r2SCAN predicts that RbCu$_{2}$FeF$_{6}$ in Fm$\bar{3}$m has a largest single-site spin moment (m$_{max}$) of 4.290 μ_B.

PBE+D3(BJ) gives Hg$_{2}$SeTe in P3m1 an atomic volume of 32.7 Å³/atom.

PBE predicts that WTiSi$_{2}$ in Pmc2$_{1}$ has a length of lattice vector a of 3.958 Å, a unit cell dimension b of 4.847 Å, a unit-cell parameter c of 6.058 Å, a volumetric mass density of 8.226 g/cm^3 and a nearest-neighbor distance averaged over all atoms of 2.501 Å.

LDA gives rhombohedral Mn2AsBr in R3m a magnetic moment per atom of 0.00 μB/atom.

MACE-MPA-0 (machine-learned potential) predicts that pyrite-type ruthenium dioxide has a bulk modulus of 285 GPa. Experimentally, it has a bulk modulus of 399 GPa (cubic Pa-3).

SevenNet-l3i5 (machine-learned potential) predicts that zirconium monosilicide in Fm$\bar{3}$m (keeping the ZrAs lattice) has a Hill-averaged shear modulus G$_{H}$ of 37.78 GPa, a VRH-averaged elastic modulus E of 102.1 GPa, a C11 of 245.7 GPa, a C12 of 49.49 GPa and a C44 of 17.37 GPa.

RPBE gives a two-dimensional (2D) nanosheet of MgPbO$_{2}$ (+1.5% in-plane biaxial strain) an E(ε) − E(0) of 4.437 meV atom⁻¹ and a mean in-plane stress (σ$_{xx}$ + σ$_{yy}$)/2 (negative in compression) of 1.182 N/m.

vdW-DF-C09 predicts that AlB$_{3}$N$_{3}$Sb in Pmm2 (remark: doubtful) has a near-Fermi-level density of states (DOS, window half-width ≈ 0.2 eV) of 0.137 states/eV per atom.

SCAN gives Mg$_{5}$Co$_{9}$P$_{7}$ in P$\bar{6}$ a near-Fermi-level density of states (DOS, window half-width ≈ 0.4 eV) of 0.604 states/eV per atom.

LDA predicts that AlB$_{3}$N$_{4}$ in P$\bar{6}$m2 (at 2 gigapascals) has an atomic volume of 9.8 Å³/atom.

PBEsol predicts that Au$_{2}$CuSn$_{3}$ in P$\bar{3}$m1 has a near-Fermi-level density of states (DOS, window half-width ≈ 0.4 eV) of 0.343 states/eV per atom.

GFN1-xTB (tight binding) predicts that PdNi$_{7}$Si$_{8}$ in Cm (-3% (001) biaxial strain) (remark: doubtful: it relaxed to a cell whose proportions differ from the given one's by over 8%) has an atomic volume of 13.9 Å³/atom.